LDA run on BaAg2SiSe2Te2 in Fmm2, Br substituting for Se, 1 in 8 (remark: doubtful: it includes the strain energy of another functional's geometry) finished: substitution energy = 0.00 eV
r2SCAN run on Hf2NiPdTi2 in Pmn21 finished: volume per atom = 17.4 Å3/atom
r2SCAN run on (110)-oriented Au4BiPd5 surface in P4/mmm, 7.1 Å film (remark: doubtful: the cells may differ in a second way, such as a distortion that only some of them made, so their differences needn't come from the stated change) finished: mean nearest-neighbour (NN) spacing = 2.769 Å, slab thickness between the outermost nuclei = 5.201 Å, minimum interatomic distance = 2.728 Å
HISS run on AlCrN2Ti4 in P-6m2 finished: net spin moment = 0.45 μ_B/atom
N12 run on (001)-oriented InO4Ta surface in C2/m, 19.9 Å film finished: E_vac − E_CBM = 5.57 eV
MS0 run on Re2SSe3 in P-1 (remark: doubtful: it includes the strain energy of another functional's geometry) finished: formation energy from the elements = -0.37 eV/atom
r2SCAN+D3(BJ) run on GeSeTe in P3m1 finished: formation energy from the elements = -0.01 eV/atom
HISS run on (100)-oriented CaClCs2I3 surface in Immm, 10.7 Å film finished: IP = 6.38 eV
HSE06 run on (001)-oriented Br2Po2Th surface in C2/m, 13.5 Å film finished: IP = 5.05 eV
PET-OMat-S (machine-learned potential) run on As2GeHf6 in P-62m finished: polycrystalline shear modulus in the Voigt-Reuss-Hill approximation = 65.21 GPa, Young's modulus E in the Hill approximation = 168.3 GPa, second-order elastic constant C11 = 219.7 GPa, second-order elastic constant C12 = 91.37 GPa, second-order elastic constant C13 = 100.5 GPa, second-order elastic constant C33 = 183.6 GPa
rev-vdW-DF2 run on SiTe2 in Ibam finished: volume per atom = 33.5 Å3/atom
GW (G0W0 from HSE06) run on Tl3Al2GaSe4Te2 in Cm finished: calculated band-gap energy = 0.75 eV
PET-OMat-S (machine-learned potential) run on Mg2Au3Bi in P4/mmm finished: second-order elastic constant C44 = 32.32 GPa, Poisson's ratio from the Hill-averaged bulk and shear moduli = 0.386, longitudinal wave speed cL in a polycrystal = 3.003 km/s, S-wave velocity of the polycrystalline material = 1.295 km/s, Debye temperature from elastic wave velocities = 159.9 K
HSE06 run on (10-10)-oriented BiSc2Se surface in R-3m, 3.4 Å film finished: E_vac − EF = 3.96 eV
r2SCAN run on (001)-oriented As2Ni4Sc surface in P42/mnm, 5.6 Å film finished: calculated band-gap energy = 0.00 eV
r2SCAN run on (001)-oriented CaMg4Pd2 surface in P42/mnm, 6.6 Å film finished: calculated band-gap energy = 0.00 eV
HSE06 run on HfTiSe4 in Imma, (110) surface, 10.3 Å film finished: IP = 6.05 eV
r2SCAN run on Cu3LiMnSe4 in P-43m, neutral Mn_Li, 36-atom cell finished: near-Fermi-level density of states (DOS, window half-width ≈ 0.4 eV) = 0.402 states/eV per atom, spin polarization near the Fermi level = 72.21 %, total spin moment ms of the cell = 18 Bohr magnetons, largest single-site spin moment (m_max) = 4.174 Bohr magnetons
PBEsol run on Si2CN4 in Pc, Te substituting for N (3-fold site), 1 in 16 finished: total spin moment ms of the cell = 1 Bohr magnetons, largest single-site spin moment (m_max) = 0.226 Bohr magnetons
PBEsol run on O3SiZn in Ibam, Ni_Si, 1 in 8 finished: total spin moment ms of the cell = 4 Bohr magnetons, largest single-site spin moment (m_max) = 1.982 Bohr magnetons
PBEsol run on Ge3S2Se3Sn2 in Cm finished: lattice parameter a = 6.982 Å, b lattice parameter = 3.962 Å, unit cell dimension c = 16.40 Å, ρ = 5.588 g/cm3, mean nearest-neighbour (NN) spacing = 2.663 Å, cell angle beta (conventional cell) = 97.77 degrees
r2SCAN+D3(BJ)+SOC run on BiInS, I_S in a sheet, 1 in 12 (remark: doubtful: it includes the strain energy of another functional's geometry) finished: substitution energy = 1.15 eV
r2SCAN run on AlCuHg2SeTe3 in Pc finished: formation energy from the elements = -0.34 eV/atom
HSE06 run on IN3Rb2 in P4/mbm, Ge_N (5-fold site), 1 in 12 finished: calculated width of the largest electronic gap close to EF = 1.403 eV, calculated electronic gap between occupied and empty levels = 0.966 eV, total spin moment ms of the cell = 1 Bohr magnetons, largest single-site spin moment (m_max) = 0.111 Bohr magnetons